First-principles data

Calculations on the first transition state in the aqueous cleavage of the Si-O bond of SiF3-OTi(OH)3 (a cluster model of a silicate of Ti) by F⁻ (3 further explicit waters, etchant at 1 mol/L, associative path; at this point: Si-F forms) with ωB97M-V/SMD//B3LYP-D4 yield a WBI of the Si–O bond to the leaving group of 0.90, a net atomic charge of the silicon centre from intrinsic atomic orbitals of 2.05 e, an IAO charge on the leaving O of -0.98 e and a Si-F WBO (bond being formed) of 0.13.
Calculations on the first transition state along the H3PO4-mediated Si–O hydrolysis pathway of an aqueous SiF3-OSiF3 cluster representing SiO2 (3 further explicit waters, etchant at 1 mol/L, associative path; at this point: Si-O forms) with ωB97M-V/SMD//B3LYP-D4 yield a WBI of the Si–O bond to the leaving group of 0.72, a net atomic charge of the silicon centre from intrinsic atomic orbitals of 2.15 e, an IAO charge on the leaving O of -1.01 e and a Si-O WBO (bond being formed) of 0.04.
Calculations on the second transition state in the aqueous cleavage of the Si-O bond of SiF3-OAl(OH)2(H2O) (a cluster model of a silicate of Al) by F⁻ (3 further explicit waters, etchant at 1 mol/L, associative path; at this point: H transfer) with ωB97M-V/SMD//B3LYP-D4 yield a WBI of the Si–O bond to the leaving group of 0.63, a net atomic charge of the silicon centre from intrinsic atomic orbitals of 2.06 e and an IAO charge on the leaving O of -0.94 e.
With ωB97M-V/SMD//B3LYP-D4, we obtain for Si(OSiH3)F2-OSiH3 + F⁻ in water, first intermediate of Si-O bond cleavage (cluster model of SiO2) (2 further explicit waters, etchant at 1 mol/L, associative path; at this point: adduct) a WBI of the Si–O bond to the leaving group of 0.69, a net atomic charge of the silicon centre from intrinsic atomic orbitals of 1.99 e and an IAO charge on the leaving O of -1.02 e.